{"formula": "ScHfCuGa", "sg": "No. 216", "case": "neutral Hf vacancy defect, 32 atoms per supercell", "xc": "r2SCAN meta-GGA", "remark": "doubtful", "electronic density of states near the Fermi level (within about 0.4 eV) [states/eV per atom]": 0.620, "total magnetization of the cell [μ_B]": 4.893, "largest single-site spin moment (m_max) [μ_B]": 0.341}
{"formula": "NiCu₄(110) surface", "sg": "No. 87", "case": "4.0 Å slab", "xc": "r²SCAN+rVV10", "work function φ [eV]": 4.54}
{"formula": "NiSn", "sg": "No. 194", "xc": "r²SCAN-L", "calculated Eg [eV]": 0.00}
{"formula": "Zr₂SSe₃", "case": "Se-site As (site 3 of 3) in a sheet, site fraction 1/18", "xc": "SOGGA", "work function φ [eV]": 5.86}
{"formula": "MnFeAl(110) surface", "sg": "No. 129", "case": "7.9 Å slab", "xc": "r2SCAN meta-GGA", "remark": "doubtful: the cell isn't fully relaxed", "work function φ [eV]": 4.54}
{"formula": "Au₃Ag₈", "case": "(100) surface slab, film thickness ~9 Å, {510}-oriented with respect to the parent cubic axes, Pd in place of the outermost Ag", "xc": "DFT (PBEsol)", "average nearest-neighbor distance ⟨dNN⟩ [Å]": 2.776, "vertical height h between the lowest and highest atoms [Å]": 7.813, "shortest interatomic distance between a substituted site and the remainder of the film [Å]": 2.668}
{"formula": "Ba₄AsSe₂", "sg": "No. 63", "xc": "HSE06 hybrid DFT", "calculated Eg [eV]": 0.00}
{"formula": "Lu₂Rh₅B₄", "sg": "No. 69", "xc": "PET-OMAD-S (machine-learned potential)", "Voigt–Reuss–Hill shear modulus [GPa]": 75.18, "Young's modulus (Voigt–Reuss–Hill average) [GPa]": 198.5, "maximum phonon frequency at Γ (simulation cell) [cm^-1]": 768.0, "Poisson's ratio (Hill)": 0.320, "longitudinal sound velocity vl (polycrystalline) [km/s]": 5.189, "polycrystalline transverse sound velocity [km/s]": 2.667}
{"formula": "RbSrSb", "sg": "P4/nmm", "xc": "LAK", "electron effective mass m* [m₀]": 0.26}
{"formula": "RbGeF2Cl", "sg": "P21/m", "case": "(010) surface, 18.0 Å film", "xc": "optB88-vdW", "E_vac − E_VBM [eV]": 6.04}
{"formula": "ZnCd₃Te₄", "sg": "No. 1", "xc": "DFT (PBEsol)", "mixing energy relative to ZnTe and CdTe in the I4/m structure [meV/atom]": 5.801}
{"formula": "Ag₃TaSSe₃", "sg": "No. 160", "case": "neutral native Ag interstitial, 32 atoms per supercell", "xc": "HSE06 hybrid DFT", "calculated widest band gap in the vicinity of the Fermi level [eV]": 1.969, "calculated occupied-unoccupied gap [eV]": 0.000}
{"formula": "Ba₂La₄As₃N₂", "sg": "No. 139", "case": "neutral La vacancy defect, 33-atom supercell, referenced to the pure elements", "xc": "r2SCAN meta-GGA", "formation energy E_f [eV]": 1.89}
{"formula": "A15 Nb₃Te", "case": "Te-site I, site fraction 1/8", "xc": "TM", "electronic density of states near the Fermi level (within about 0.4 eV) [states/eV per atom]": 0.551}
{"formula": "Ag₂Cu₃(101̄1) surface", "sg": "No. 166", "case": "7.0 Å slab", "xc": "r2SCAN meta-GGA", "calculated Eg [eV]": 0.00}
{"formula": "AgAl", "sg": "No. 227", "xc": "HSE06 hybrid DFT", "calculated Eg [eV]": 0.00}
{"formula": "Mn₃FeNi₁₂", "sg": "No. 65", "case": "neutral H interstitial, 32-atom supercell, referenced to the pure elements", "xc": "DFT (PBEsol)", "formation energy E_f [eV]": -0.12}
{"formula": "SrNiGe₂", "sg": "No. 166", "case": "neutral Sr vacancy defect, 32 atoms per supercell", "xc": "HSE06 hybrid DFT", "electronic density of states near the Fermi level (within about 0.4 eV) [states/eV per atom]": 0.264}
{"formula": "CsLiSnCl6", "sg": "P312", "case": "(11-20) surface, 6.5 Å film", "xc": "r2SCAN meta-GGA", "electron affinity (EA) [eV]": 4.14}
{"formula": "NbIr₂(001) surface", "sg": "No. 141", "case": "12.0 Å slab", "xc": "N12", "electronic density of states near the Fermi level (within about 0.2 eV) [states/eV per atom]": 0.752}
{"formula": "SrAg₅In", "case": "(100) surface slab, thickness of about 7 Å, with substitution of the outermost Ag by Au", "xc": "DFT-LDA", "electronic density of states near the Fermi level (within about 0.2 eV) [states/eV per atom]": 0.359}
{"formula": "Cu₃Si₂(101̄1) surface", "sg": "No. 166", "case": "6.9 Å slab", "xc": "HSE06 hybrid DFT", "remark": "doubtful: it includes the strain energy of another functional's geometry", "surface energy per unit area [J m-2]": 1.15}
{"formula": "La3Ga4Cl", "sg": "I4/mcm", "case": "S substituting for Cl, 1 in 4", "xc": "r2SCAN meta-GGA", "a [Å]": 8.198, "c lattice constant [Å]": 11.44, "mean dopant–neighbour distance over the 6 closest atoms [Å]": 2.939, "ΔV_atom/V_atom [%]": 0.124}
{"formula": "ZnTe", "sg": "P6422", "xc": "evGW0@r²SCAN", "calculated widest band gap in the vicinity of the Fermi level [eV]": 1.380, "calculated occupied-unoccupied gap [eV]": 1.380, "experimental value": "ZnTe (F-43m): band gap = 2.26 eV (bulk)"}